Q: What does optB88-vdW//rev-vdW-DF2 give for the reaction Ru(PF3)4* → Ru(PF3)3* + PF3* on Al-terminated RuAl(100) (remark: this method puts whole depositions too far uphill; an adsorbate has partly split)?
A: The ΔE_rxn (species adsorbed separately) is -2.07 eV.

Task: estimate the HSE06 (relaxed in HSE06) result for N on O's site in amorphous In-Zn oxide (In:Zn = 5:1) (at an O site originally bonded to Zn at 1.97 Å, Zn at 2.01 Å, In at 2.16 Å, In at 2.18 Å) (remark: a learned potential made the glass; not checked against measurements, and a related check on crystals missed; one site in one model).
Answer: correlation energy U -0.46 eV

Q: What does ωB97X-D3(BJ) give for the entrance-channel complex of the gas-phase VOCl3 + Al(CH3)3 → VO(CH3)Cl2 + Al(CH3)2Cl exchange reaction (singlet)?
A: The scissile V–Cl bond distance is 2.20 Å, the Mayer bond order of the V–Cl bond broken in the reaction is 1.10, the scissile Al–C bond distance is 2.27 Å, the Mayer bond order of the Al–C bond broken in the reaction is 0.33, the V-C bond distance (bond that forms during the reaction) is 2.18 Å and the Mayer bond order for the vanadium–carbon bond established in the course of the reaction is 0.88.

Task: estimate the transition-state theory on ωB97M-V//r2SCAN+rVV10 result for the reaction Si-H* + PH2(tBu) → Si-PH(tBu)* + H2 (PH2(tBu) = (tert-butyl)phosphine) on Si(110), with one H on each top Si atom (1.25 nm² cell, gas at 10 Pa) (remark: r2SCAN+rVV10 missed its lab check on sticking probabilities; with estimated vibrations).
Answer: log10 of the net rate per site in s⁻¹ at 150 °C, ignoring competing reactions -23.3, log10 of the net rate per site in s⁻¹ at 250 °C, ignoring competing reactions -18.8, log10 of the net rate per site in s⁻¹ at 350 °C, ignoring competing reactions -15.7 and log10 of the net rate per site in s⁻¹ at 450 °C, ignoring competing reactions -13.5

Task: estimate the r²SCAN result for an In atom (neighbours O at 2.05, 2.15, 2.16, 2.21 and 2.39 Å; nearest metal Zn at 2.93 Å; 2.14 Å from the defect) at an O vacancy (charge +1; the missing O was bonded to 3 In and 1 Ga; nearest metals In at 2.0 Å, In at 2.1 Å, In at 2.4 Å, Ga at 2.4 Å and Ga at 2.9 Å) in amorphous InGaZnO4 (remark: not checked against measurements; a learned potential made the glass; this method's Ga and In couplings were 30 to 70% too small in two measured radicals; the isotropic part lacks core polarization; this form is never the stable one in HSE06).
Answer: ¹¹⁵In hyperfine tensor average (A_xx + A_yy + A_zz)/3 369 MHz, ¹¹⁵In HFCC (smallest-magnitude principal component) 343 MHz, ¹¹⁵In hyperfine coupling tensor principal component (intermediate in magnitude) 346 MHz and ¹¹⁵In A-tensor principal value (largest by absolute value) 417 MHz

Q: What does optB88-vdW//rev-vdW-DF2 give for SiH2F2 on Si-terminated RhSi(011) in the MnP structure, indexed with b < a < c (remark: the same calculation in rev-vdW-DF2 missed its lab check; some starts fell apart, so it may be short-lived)?
A: The binding energy to the surface (negative if bound) is -0.50 eV and the formation energy (gas-phase references: HF, SiH4, H2) is -3.09 eV.

Task: estimate the ωB97X-D3(BJ) result for gaseous Ta(NEt2)⁻ (quartet, anion of: (diethylamido)tantalum).
Answer: R_Ta–N 2.014 Å

Q: What does rev-vdW-DF2//r2SCAN+rVV10 give for acetic acid adsorbed on clean Mo(110) (1.12 nm² cell) (remark: this method missed its lab check on desorption; the adsorbed molecule has a nearly broken bond)?
A: The molecular adsorption energy (negative if bound) is -1.69 eV.

Q: What does r2SCAN+rVV10 give for wurtzite Al0.75Sc0.25N with La on 16.7% of the cation sites ((0001) film at -1% biaxial strain, one quasi-random Al28Sc12La8N48 cell, single domain)?
A: The clamped-ion term e33^(0) is -0.70 C m⁻², the piezoelectric tensor component e33, internal-displacement contribution is 2.42 C m⁻² and the clamped-ion elastic stiffness C33 is 342 GPa.

Q: What does DD-r2SCAN give for the point defect Hg_Ga in beta-gallium sesquioxide (on the Ga site with 6 O neighbours at a mean 2.00 Å, net spin 1 μB at charge 0 and 0 μB at charge -1) (remark: the host also self-traps holes; such values missed their lab check)?
A: The E_em for hole capture at q = -1 (vertical, if radiative) is 1.22 eV and the vertical photoionisation energy for hole release from charge state 0 is 3.33 eV.

Task: estimate the r²SCAN result for an O atom (bonded to 1 Ga and 2 Zn at 1.90 to 1.94 Å) in amorphous In-Ga-Zn oxide (In:Ga:Zn = 4:2:3) (defect-free, quenched sample 6) (remark: such values missed their lab check; a learned potential made the glass).
Answer: ¹⁷O quadrupolar coupling constant C_Q 3.42 MHz and EFG asymmetry parameter η 0.27

Task: estimate the r2SCAN + SOC result for HgTaS2 (space group R-3m) (r2SCAN structure) (remark: without dispersion, so weakly bound layers or chains may lie too far apart; the lattice has imaginary phonons at 295 K in one or more functionals).
Answer: average carrier speed at the Fermi level 5.71 ×10⁵ m/s

Task: estimate the RPBE ΔSCF on r2SCAN+rVV10 geometries result for a Si atom (in C6H14NSi; bonded to N, and to 3 Rh of the surface) of reacted SiH3(NiPr2) (split into C6H14NSi (on Rh) and 3 × H (on Rh)) on clean Rh(111) (coverage 1.01 per nm²) (remark: not checked against measurements; other products may be lower).
Answer: ΔE_B(Si 2p3/2) relative to Si bound to 3 H and N in gaseous SiH3(NiPr2), after adding the work function Φ of the adsorbate-free surface -2.02 eV

Q: What does LAK on r2SCAN geometries give for β-Ga2O3 (C2/m) with 4.17% Ti occupancy of the Ga sublattice (N_Ti = 1.6×10²¹ cm⁻³) (periodic array of neutral dopants, site beside 6 O, at the undoped r2SCAN lattice, site symmetry m, no spin-orbit coupling) (remark: not checked against measurements; dopant states pin the Fermi level, so the carrier count is an estimate)?
A: The total magnetic moment per dopant is 0.96 μB, the local magnetic moment of Ti is 0.85 μB and the magnetic moment on the nearest neighbors of Ti is -0.02 μB.

Q: What does ωB97X-V give for gaseous Mo(NHSi(NH2)3)(OH)F4 (remark: a species has a lower, rearranged form)?
A: The permanent dipole moment is 8.15 D.

Q: What does r2SCAN on r2SCAN+rVV10 geometries give for an O atom (bonded to H and C; donating an H bond to O) of intact adsorbed CF3COOH on Ru(0001)-(2×2) with 0.25 ML of O in hcp sites (coverage 0.99 per nm²)?
A: The initial-state Bader charge of O (no core hole) is -1.20 e, the Bader charge on O in the core-hole state, including the charge of the hole is -0.73 e and the extra electrons in the adsorbate's Bader volumes with the core hole relative to the ground state (overestimate of charge transfer) is 0.59.

Q: What does transition-state theory on rev-vdW-DF2//r2SCAN+rVV10 give for the reaction [C2H3O2]* + Ru(tmm)(CO)3 → [C2H3O2]Ru(tmm)(CO)2* + CO (Ru(tmm)(CO)3 = tricarbonyl(trimethylenemethane)ruthenium) at a full inhibitor layer of acetic acid (bound by AcOH + OH* → C2H3O2* + H2O; 5.6 per nm²), less one molecule per cell, on Cu2O(100) with 5.6 bridging OH per nm² (a model of copper's native oxide) (1.43 nm² cell, gas at 10 Pa) (remark: not checked against measurements; an unconfirmed saddle; with estimated vibrations)?
A: The E_a(from adsorbed state, 250 °C) in the Arrhenius rate law is 2.06 eV, the common logarithm of the forward reaction rate coefficient (per second, from the adsorbed state) at 250 °C is -7.5, the common logarithm of the rate coefficient for the reverse process (per second) at 250 °C is 7.5 and the log10 of the reactive sticking coefficient at 250 °C is -20.7.

Q: What does r²SCAN give for an O atom (bonded to 3 In and 1 Ga; 2.86 Å from the defect) at interstitial H (charge +1; as a hydroxyl; nearest metals Ga at 2.3 Å, Ga at 2.3 Å, Zn at 2.7 Å, In at 2.8 Å and Zn at 3.0 Å) in amorphous InGaZnO_x (In/Ga/Zn molar ratio 2/1/2) (remark: not checked against measurements; a learned potential made the glass; without the cell's charged background, about 0.2 eV higher per unit of positive charge; with the core hole its sign may differ)?
A: The O 1s XPS binding energy shift (initial-state approximation) referenced to the mean of all O sites in the defect-free film is 0.67 eV and the defect-induced initial-state shift in the O 1s binding energy of the same atom is 0.24 eV.

Task: estimate the r2SCAN+rVV10 result for monoclinic (P21/c) Hf0.5Zr0.5O2 with Ge on 3.12% of the cation sites and uncompensated vacancies on 3.12% of the O sites (stress-free, one quasi-random Zr16Hf15GeO62 cell).
Answer: effective coordination of Ge atoms 1.0, average bond distance of Ge to its bonded neighbors 1.907 Å, effective coordination of Hf atoms 6.6, average bond distance of Hf to its bonded neighbors 2.122 Å, effective coordination of Zr atoms 6.5 and average bond distance of Zr to its bonded neighbors 2.135 Å

Q: What does r2SCAN+rVV10 give for the NF3/TiN(100) adsorption system with a bare substrate (coverage 0.86 per nm², intact) (remark: the program warned about an electronic state; at best metastable, as a reacted form is lower in r2SCAN+rVV10)?
A: The surface deformation energy is 0.02 eV, the adsorbate preparation energy is 0.00 eV, the interaction energy (E_int) of the distorted fragments, adsorbate and surface is -0.53 eV, the non-local van der Waals contribution to the adsorption energy is -0.22 eV, the change in zero-point energy upon adsorption is 0.00 eV and the highest normal-mode wavenumber of the adsorbate in the harmonic approximation is 859 cm-1.

Q: What does rev-vdW-DF2 give for CH3CH2I/W(110)?
A: The change in zero-point energy upon adsorption is -0.02 eV, the net QTAIM charge on the adsorbate is -0.04 e, the ΔΦ upon adsorption (1 adsorbate per 1.14 nm²) is -0.91 eV and the upper end of the adsorbate's harmonic vibrational spectrum is 3037 cm-1.

Task: estimate the r2SCAN ΔSCF result for a Ga atom (neighbours O at 1.88, 1.91, 1.97 and 2.00 Å; H at 1.75 Å; nearest metal Zn at 2.71 Å; 1.75 Å from the defect) at interstitial H (charge -1; as H on metal; nearest metals Ga at 1.8 Å, Zn at 1.9 Å, In at 2.0 Å, Ga at 3.3 Å and Zn at 3.7 Å) in amorphous InGaZnO_x (In/Ga/Zn molar ratio 2/2/1) (remark: not checked against measurements; a learned potential made the glass; usually not the lowest form at this charge; without the cell's charged background, about 0.2 eV higher per unit of positive charge).
Answer: E_B(Ga 2p) − ⟨E_B(Ga 2p, defect-free film)⟩ 0.27 eV

Task: estimate the HSE result for substitutional Ge on the Sn site in freestanding SnO monolayer (remark: an unsure charge correction; such values missed their lab check).
Answer: (2+/0) thermodynamic transition level above the valence band edge 0.69 eV, (2+/0) thermodynamic transition level below the conduction band edge 3.30 eV and Fermi-level position of the +2/0 charge-state transition, with the vacuum level as zero -5.41 eV

Q: What does HSE give for substitutional Sb on the Sn site in a freestanding puckered SnS monolayer?
A: The q at E_F = E_VBM + E_g/2 is 1 e, the highest stable charge state is 1 e and the minimum stable defect charge q_min is -1 e.

Q: What does PBE0-D3(BJ)//ωB97X-D3(BJ) give for the insertion reaction HfCl4 + SiF2 → Hf(SiClF2)Cl3 in the gas phase (remark: the same calculation in ωB97M-V missed its lab check on transition metals' reaction enthalpies; the bond is only partly broken in the product)?
A: The Δ_rH(298 K) is -37.8 kJ mol⁻¹.

Task: estimate the RPBE on r2SCAN geometries result for Mo migration by the vacancy mechanism in Ta2N (space group P-31m) (on Ta's site, paired with a vacancy of Ta) (remark: not checked against measurements; activation energies built on it missed their lab check).
Answer: in-plane migration barrier, (001) plane 3.46 eV, upper bound on the migration barrier for three-dimensional diffusion 4.22 eV and energy of the highest solute–vacancy exchange transition state above the lowest-energy solute–vacancy pair 3.26 eV

Q: What does r2SCAN+rVV10 give for an adsorbed tungsten atom on freestanding single-layer WS2 (2H phase) under a biaxial tensile strain of 2% (remark: the same atoms are lower as another defect; not checked against measurements)?
A: The formation energy for charge state q = 0, with μ_W from body-centered cubic W is 6.02 eV, the formation energy at q = 0 under tungsten-rich conditions is 6.02 eV and the formation energy at q = 0 under sulfur-rich conditions is 8.53 eV.

Task: estimate the ωB97M-V//ωB97X-D3(BJ) result for the vapor-phase conversion of BCl3 and CH3 into BCl2 and CH3Cl by an abstraction mechanism (remark: this method missed its lab check on activation energies; the saddle lies below the separated products).
Answer: activation enthalpy at 298 K relative to the separated reactants on the doublet surface 147.1 kJ mol⁻¹

Task: estimate the PBEsol (partly with r2SCAN force constants) + T-matrix and Boltzmann transport result for N on O's site in alpha-Al2O3 (space group R-3c) (charge -1, no free-carrier scattering, 1e20 defects/cm³) (remark: the same calculation in r2SCAN missed its lab check on dopants that give free carriers; the defect's scattering is probably a little low).
Answer: mode-averaged phonon-defect scattering rate at ν = 2 THz 0.025 ns⁻¹, mode-averaged phonon-defect scattering rate at ν = 3 THz 0.14 ns⁻¹, mode-averaged phonon-defect scattering rate at ν = 4 THz 0.57 ns⁻¹, mode-averaged phonon-defect scattering rate at ν = 6 THz 6.8 ns⁻¹, mode-averaged phonon-defect scattering rate at ν = 8 THz 28 ns⁻¹ and mode-averaged phonon-defect scattering rate at ν = 12 THz 72 ns⁻¹

Task: estimate the scalar-relativistic r2SCAN result for a single gas-phase pair of neutral Be and Ga atoms (lowest electronic state found, head-on collision, by centre-of-mass energy) (remark: not checked against measurements).
Answer: minimum internuclear distance at a collision energy of 1 eV 1.689 Å, minimum internuclear distance at a collision energy of 3 eV 1.508 Å, minimum internuclear distance at a collision energy of 10 eV 1.244 Å, minimum internuclear distance at a collision energy of 30 eV 0.961 Å, minimum internuclear distance at a collision energy of 100 eV 0.691 Å and minimum internuclear distance at a collision energy of 300 eV 0.4917 Å

Task: estimate the optB88-vdW on rev-vdW-DF2 geometries result for an ordered monolayer of the phosphonic acid C18H39O3P (R-PO(OH)2 → RPO3H* + H*, R = octadecyl, H* on a surface anion) on bare m-HfO2(-111) surface (2.29 molecules per nm², 1 per cell) (remark: not checked against measurements; protons moved, so the layer isn't quite the equation's product).
Answer: monolayer formation energy per molecule from the uncoated substrate and the vapor (negative values favorable) -5.62 eV

Task: estimate the B3LYP-D4/C-PCM with no outer waters result for aqueous [Hf(C3H4O3)(OH)2(H2O)3] (pentagonal bipyramidal, singlet, ligand bound by 1 alcohol O and 1 carboxyl O; ligand, in any protonation state: L-lactate).
Answer: bond length from Hf to the ligand's alcohol O 2.072 Å, Hf–O(carboxyl) bond length 2.200 Å, d_min(Hf–OH) 2.011 Å, maximum Hf–OH bond distance 2.069 Å, shortest Hf–O_w bond distance 2.311 Å and greatest hafnium–oxygen bond length to an aqua ligand 2.331 Å